DFT results

crystal  space group  functional  result
Li2MgSi  Fm-3m  r2SCAN  frequency of the highest optical mode at q = 0 neglecting LO–TO splitting 404 cm-1; frequency of the lowest-lying optical mode 178 cm-1; root-mean-square vibrational frequency 293 cm-1
LaReH9  P-6m2  r2SCAN  frequency of the highest optical mode at q = 0 neglecting LO–TO splitting 1964 cm-1; frequency of the lowest-lying optical mode 103 cm-1; in-phase vibration frequency of H and its periodic replicas 1237 cm-1
KOCN  P-3m1  r2SCAN  frequency of the highest optical mode at q = 0 neglecting LO–TO splitting 2302 cm-1; phonon frequency ω of the strongest Raman-active mode with 120 < ω < 400 cm⁻¹ 129 cm-1; absolute Raman efficiency of the dominant line in the 120–400 cm⁻¹ window 203.7 10⁻⁹ per cm and steradian; combined scattering efficiency of all Raman peaks from 120 to 400 cm⁻¹ (longitudinal optical phonons omitted) 203.9 10⁻⁹ per cm and steradian; peak area of the strongest Raman mode in the 120–400 cm⁻¹ region normalized to the area of the entire spectrum 72 %
Ba(N3)Cl  P21/m  r2SCAN  frequency of the highest optical mode at q = 0 neglecting LO–TO splitting 2142 cm-1; phonon frequency ω of the strongest Raman-active mode with 120 < ω < 400 cm⁻¹ 201 cm-1; absolute Raman efficiency of the dominant line in the 120–400 cm⁻¹ window 275.7 10⁻⁹ per cm and steradian; combined scattering efficiency of all Raman peaks from 120 to 400 cm⁻¹ (longitudinal optical phonons omitted) 646.8 10⁻⁹ per cm and steradian; peak area of the strongest Raman mode in the 120–400 cm⁻¹ region normalized to the area of the entire spectrum 35 %
CaTh(AsO4)2  I-4m2  r2SCAN  frequency of the highest optical mode at q = 0 neglecting LO–TO splitting 887 cm-1; phonon frequency ω of the strongest Raman-active mode with 700 < ω < 1400 cm⁻¹ 887 cm-1; absolute Raman efficiency of the dominant line in the 700–1400 cm⁻¹ window 123.9 10⁻⁹ per cm and steradian; combined scattering efficiency of all Raman peaks from 700 to 1400 cm⁻¹ (longitudinal optical phonons omitted) 317.4 10⁻⁹ per cm and steradian; peak area of the strongest Raman mode in the 700–1400 cm⁻¹ region normalized to the area of the entire spectrum 28 %
Nb2MoSnH2  P42/mmc  r2SCAN  frequency of the highest optical mode at q = 0 neglecting LO–TO splitting 1528 cm-1; frequency of the lowest-lying optical mode 93 cm-1; in-phase vibration frequency of H and its periodic replicas 1251 cm-1
BrF3  Cmc21  r²SCAN+rVV10  frequency of the highest optical mode at q = 0 neglecting LO–TO splitting 639 cm-1; phonon frequency ω of the strongest Raman-active mode with 120 < ω < 400 cm⁻¹ 216 cm-1; absolute Raman efficiency of the dominant line in the 120–400 cm⁻¹ window 226.9 10⁻⁹ per cm and steradian; combined scattering efficiency of all Raman peaks from 120 to 400 cm⁻¹ (longitudinal optical phonons omitted) 816.1 10⁻⁹ per cm and steradian; peak area of the strongest Raman mode in the 120–400 cm⁻¹ region normalized to the area of the entire spectrum 13 %
NaTl8  P6/mmm  r2SCAN  frequency of the highest optical mode at q = 0 neglecting LO–TO splitting 99 cm-1; frequency of the lowest-lying optical mode -11 cm-1